Simulation summary

formula; space group; functional; magnetic hardness parameter √(K/(μ₀M_s²))
monoclinic MnTeSe4; C2/m; r2SCAN with spin–orbit coupling; 3.62